r2SCAN predicts that Na₂CaPbBr₆ (R3) (remark: doubtful) has a hole effective mass (harmonic mean over directions) of 2.312 mₑ.
HISS gives CsNa₂LaCl₆ (R3) (remark: doubtful) a hole effective mass (harmonic mean over directions) of 2.732 mₑ.